Simulation summary

Calculations on Y8SnBi5 (space group I-4) with r2SCAN+rVV10 yield an Y 4d electron count per atom (filled states) of 2.1, an yttrium 4d band centre (filled states only, Fermi level at zero) of -2.21 eV, a Sn 5s electron count per atom (filled states) of 1.3, a tin 5s band centre (filled states only, Fermi level at zero) of -7.69 eV, a Sn 5p electron count per atom (filled states) of 3.2 and a tin 5p band centre (filled states only, Fermi level at zero) of -2.14 eV.

Calculations on (NH4)2MoCl6 (space group C2/m, #12) with r2SCAN+U+rVV10 yield a N 2p electron count per atom (filled states) of 4.2, a VBM-referenced center of mass of the occupied N 2p partial DOS of -7.88 eV, a H 1s electron count per atom (filled states) of 0.4, a VBM-referenced center of mass of the occupied H 1s partial DOS of -7.88 eV, a Mo 4d electron count per atom (filled states) of 4.1 and a VBM-referenced center of mass of the occupied Mo 4d partial DOS of -2.99 eV.

Calculations on MnPd3Ag (space group P2_1/m, #11) with r2SCAN yield a Mn 3d electron count per atom (filled states) of 5.4, a manganese 3d band centre (filled states only, Fermi level at zero) of -3.21 eV, a Pd 4d electron count per atom (filled states) of 9.5, a palladium 4d band centre (filled states only, Fermi level at zero) of -2.54 eV, an Ag 4d electron count per atom (filled states) of 9.8 and a silver 4d band centre (filled states only, Fermi level at zero) of -4.69 eV.

With r2SCAN, we obtain for spinel zinc rhodium oxide a Zn 3d electron count per atom (filled states) of 9.9, a VBM-referenced center of mass of the occupied Zn 3d partial DOS of -6.05 eV, a Rh 4d electron count per atom (filled states) of 7.3, a VBM-referenced center of mass of the occupied Rh 4d partial DOS of -2.26 eV, an O 2p electron count per atom (filled states) of 5.0 and a VBM-referenced center of mass of the occupied O 2p partial DOS of -4.87 eV.

Calculations on Ba3YbNb2O9 (space group P-3m1, #164) with r2SCAN yield a Ba 5p electron count per atom (filled states) of 5.9, a barium 5p band centre (filled states only, Fermi level at zero) of -14.02 eV, an Yb 5d electron count per atom (filled states) of 1.1, an ytterbium 5d band centre (filled states only, Fermi level at zero) of -5.56 eV, an Yb 4f electron count per atom (filled states) of 13.4 and an ytterbium 4f band centre (filled states only, Fermi level at zero) of -0.90 eV.

Calculations on SrRhIrSn2 (space group P4/nmm, #129) with r2SCAN yield a Sn 5p electron count per atom (filled states) of 2.8 and a tin 5p band centre (filled states only, Fermi level at zero) of -3.28 eV.

Calculations on Sc2Rh5GaB2 (space group P4/mbm, #127) with r2SCAN yield a Sc 3d electron count per atom (filled states) of 1.7, a scandium 3d band centre (filled states only, Fermi level at zero) of -2.82 eV, a Rh 4d electron count per atom (filled states) of 8.3, a rhodium 4d band centre (filled states only, Fermi level at zero) of -3.18 eV, a Ga 4s electron count per atom (filled states) of 1.1 and a gallium 4s band centre (filled states only, Fermi level at zero) of -7.41 eV.

Calculations on C14H20N2NiO8S2 (space group P-1, #2) with r2SCAN+rVV10 yield a C 2p electron count per atom (filled states) of 2.6, a VBM-referenced center of mass of the occupied C 2p partial DOS of -5.78 eV, an O 2p electron count per atom (filled states) of 4.9, a VBM-referenced center of mass of the occupied O 2p partial DOS of -4.39 eV, a S 3p electron count per atom (filled states) of 3.8 and a VBM-referenced center of mass of the occupied S 3p partial DOS of -3.32 eV.

Calculations on Ga2SeO6 (space group P4_2/mnm, #136) with r2SCAN yield a Ga 4s electron count per atom (filled states) of 0.5, a VBM-referenced center of mass of the occupied Ga 4s partial DOS of -6.81 eV, a Ga 4p electron count per atom (filled states) of 0.7, a VBM-referenced center of mass of the occupied Ga 4p partial DOS of -4.78 eV, a Se 4p electron count per atom (filled states) of 1.5 and a VBM-referenced center of mass of the occupied Se 4p partial DOS of -7.11 eV.

Calculations on V8Mo (space group I4/mmm, #139) with r2SCAN yield a V 3d electron count per atom (filled states) of 4.0, a vanadium 3d band centre (filled states only, Fermi level at zero) of -1.45 eV, a Mo 4d electron count per atom (filled states) of 5.5 and a molybdenum 4d band centre (filled states only, Fermi level at zero) of -2.20 eV.

With r2SCAN+U, we obtain for Ba2NdCu2NbO8 (space group P4/mmm, #123) a Ba 5p electron count per atom (filled states) of 5.9, a VBM-referenced center of mass of the occupied Ba 5p partial DOS of -11.05 eV, a Nd 5d electron count per atom (filled states) of 1.3, a VBM-referenced center of mass of the occupied Nd 5d partial DOS of -2.82 eV, a Cu 3d electron count per atom (filled states) of 9.2 and a VBM-referenced center of mass of the occupied Cu 3d partial DOS of -3.55 eV.

Calculations on SrRuSb2 (space group P4/nmm, #129) with r2SCAN+rVV10 yield a Ru 4d electron count per atom (filled states) of 7.7, a ruthenium 4d band centre (filled states only, Fermi level at zero) of -1.93 eV, a Sb 5s electron count per atom (filled states) of 1.7, an antimony 5s band centre (filled states only, Fermi level at zero) of -9.30 eV, a Sb 5p electron count per atom (filled states) of 3.7 and an antimony 5p band centre (filled states only, Fermi level at zero) of -2.78 eV.

With r2SCAN+rVV10, we obtain for RbAgSbCl6 (space group P312) a Sb 5p electron count per atom (filled states) of 2.0, a Cl 3p electron count per atom (filled states) of 5.5 and a VBM-referenced center of mass of the occupied Cl 3p partial DOS of -2.83 eV.

With r2SCAN, we obtain for Hf3Ti2Cu3 (space group Immm, #71) a Hf 5d electron count per atom (filled states) of 3.2, a hafnium 5d band centre (filled states only, Fermi level at zero) of -2.07 eV, a Ti 3d electron count per atom (filled states) of 2.9, a titanium 3d band centre (filled states only, Fermi level at zero) of -1.34 eV, a Cu 3d electron count per atom (filled states) of 9.6 and a copper 3d band centre (filled states only, Fermi level at zero) of -3.57 eV.

Calculations on La4MgCo (space group C2/c, #15) with r2SCAN yield a La 5d electron count per atom (filled states) of 2.5, a lanthanum 5d band centre (filled states only, Fermi level at zero) of -1.26 eV, a La 4f electron count per atom (filled states) of 0.1, a lanthanum 4f band centre (filled states only, Fermi level at zero) of -1.08 eV, a Co 3d electron count per atom (filled states) of 7.8 and a cobalt 3d band centre (filled states only, Fermi level at zero) of -1.89 eV.

With r2SCAN, we obtain for lutetium oxyselenide (Lu2O2Se) (space group P6_3/mmc, #194) a Se 4p electron count per atom (filled states) of 4.7 and a VBM-referenced center of mass of the occupied Se 4p partial DOS of -2.19 eV.

Calculations on C13H11ClN2O2 (space group P-1, #2) with r2SCAN+rVV10 yield a C 2p electron count per atom (filled states) of 2.7, a VBM-referenced center of mass of the occupied C 2p partial DOS of -5.02 eV, a H 1s electron count per atom (filled states) of 0.6, a VBM-referenced center of mass of the occupied H 1s partial DOS of -5.89 eV, an O 2p electron count per atom (filled states) of 4.7 and a VBM-referenced center of mass of the occupied O 2p partial DOS of -3.14 eV.

Calculations on SbI3Br2Cl6 (space group P-1, #2) with r2SCAN+rVV10 yield a Sb 5s electron count per atom (filled states) of 1.3, a VBM-referenced center of mass of the occupied Sb 5s partial DOS of -11.15 eV, a Sb 5p electron count per atom (filled states) of 2.2, an I 5p electron count per atom (filled states) of 4.7, a VBM-referenced center of mass of the occupied I 5p partial DOS of -2.29 eV and a Br 4p electron count per atom (filled states) of 5.2.

Calculations on KNa2At3 (space group I4/mmm) with r2SCAN+rVV10 yield a K 3p electron count per atom (filled states) of 6.0, a VBM-referenced center of mass of the occupied K 3p partial DOS of -12.59 eV, an At 6p electron count per atom (filled states) of 5.7 and a VBM-referenced center of mass of the occupied At 6p partial DOS of -0.88 eV.

Calculations on RhIrPd (space group Pmmn) with r2SCAN yield a Rh 4d electron count per atom (filled states) of 8.2, a rhodium 4d band centre (filled states only, Fermi level at zero) of -2.91 eV, an Ir 5d electron count per atom (filled states) of 7.8, an iridium 5d band centre (filled states only, Fermi level at zero) of -3.84 eV, a Pd 4d electron count per atom (filled states) of 9.2 and a palladium 4d band centre (filled states only, Fermi level at zero) of -3.06 eV.

Calculations on Cs4Cd2PbSn (space group Amm2, #38) with r2SCAN yield a Pb 6p electron count per atom (filled states) of 3.9, a VBM-referenced center of mass of the occupied Pb 6p partial DOS of -0.93 eV, a Sn 5s electron count per atom (filled states) of 1.7, a VBM-referenced center of mass of the occupied Sn 5s partial DOS of -6.27 eV, a Sn 5p electron count per atom (filled states) of 3.9 and a VBM-referenced center of mass of the occupied Sn 5p partial DOS of -0.98 eV.

With r2SCAN, we obtain for TiNb (space group P2_1/m, #11) a Ti 3d electron count per atom (filled states) of 2.9, a titanium 3d band centre (filled states only, Fermi level at zero) of -1.24 eV, a Nb 4d electron count per atom (filled states) of 4.4 and a niobium 4d band centre (filled states only, Fermi level at zero) of -1.65 eV.

With r2SCAN, we obtain for Pd6Zn5Sb (space group Cmmm) a Pd 4d electron count per atom (filled states) of 9.5, a palladium 4d band centre (filled states only, Fermi level at zero) of -3.41 eV, a Zn 3d electron count per atom (filled states) of 10, a zinc 3d band centre (filled states only, Fermi level at zero) of -7.62 eV, a Sb 5s electron count per atom (filled states) of 1.6 and an antimony 5s band centre (filled states only, Fermi level at zero) of -10.29 eV.

With r2SCAN, we obtain for Ni3Pt2 (space group Pm, #6) a Ni 3d electron count per atom (filled states) of 8.7, a nickel 3d band centre (filled states only, Fermi level at zero) of -2.25 eV, a Pt 5d electron count per atom (filled states) of 9.0 and a platinum 5d band centre (filled states only, Fermi level at zero) of -3.71 eV.